First-principles data

Compound & Symmetry & Case & Functional & Remark & Result \\
\hline
trigonal Ti3MoSi2 & P-3m1, No. 164 & - & r2SCAN & - & DOS near EF (about ±0.2 eV) 0.657 states/eV per atom; isotropically averaged Drude plasma energy 3.444 eV; free-carrier plasma energy in the ab plane 3.069 eV; Drude plasma energy ħω_p along the c axis 4.093 eV; ⟨ρλ⟩ (orientational average) 13.87 10⁻¹⁶ Ω m²; in-plane ρ0 × λ (⊥ c) 16.13 10⁻¹⁶ Ω m² \\
fluorite-type NiSi2 & - & +6.75% shear deformation between [110] and [001] & HSE06 & - & DOS near EF (about ±0.2 eV) 0.247 states/eV per atom; Fermi velocity averaged over the Fermi surface 7.255 10⁵ m/s; E_strain 15.06 meV/atom; shear component of the stress tensor 6.091 GPa \\
PdPtSe2 & Pmmm & - & PBEsol & - & DOS near EF (about ±0.2 eV) 0.203 states/eV per atom; Fermi velocity averaged over the Fermi surface 3.071 10⁵ m/s; Voigt–Reuss–Hill shear modulus 18.14 GPa; polycrystalline Young's modulus (Hill) 51.45 GPa; νH 0.418; longitudinal wave velocity of the polycrystalline aggregate 3.798 km s⁻¹ \\
SrScPd2Al & I-4m2 & - & rVV10 & - & DOS near EF (about ±0.2 eV) 0.708 states/eV per atom \\
1T-SiTe2 & - & under uniaxial strain of +2% in the [11-20] direction, other dimensions fixed & r²SCAN+D3(BJ) & doubtful & DOS near EF (about ±0.2 eV) 0.404 states/eV per atom \\
Zr2Au2GaAl & P-6m2 & - & HSE06 & - & DOS near EF (about ±0.2 eV) 0.554 states/eV per atom \\
LaNiO2 & P4/mmm & - & LDA+U & - & DOS near EF (about ±0.2 eV) 0.116 states/eV per atom; spin polarisation in the vicinity of the Fermi level 39.61 %; maximum spin magnetic moment on a single atom 0.869 Bohr magnetons \\
rhombohedral Hf2Mo3Pt & R-3m, No. 166 & - & r²SCAN+SOC & - & DOS near EF (about ±0.2 eV) 0.828 states/eV per atom \\
rhombohedral Ge4C & R3m, No. 160 & - & MN15-L & - & DOS near EF (about ±0.2 eV) 0.091 states/eV per atom \\
Sc2O & P63mc & - & optB86b-vdW & - & DOS near EF (about ±0.2 eV) 0.905 states/eV per atom \\
orthorhombic Y2RuNiZn & Imm2, No. 44 & +2% biaxial strain parallel to (001) & rev-vdW-DF2 & - & DOS near EF (about ±0.2 eV) 0.717 states/eV per atom \\
cubic ordered Sc3Si0.5Ge0.5C & Fm-3m, No. 225 & -1.6% biaxial strain parallel to (001) & SCAN & - & DOS near EF (about ±0.2 eV) 0.436 states/eV per atom \\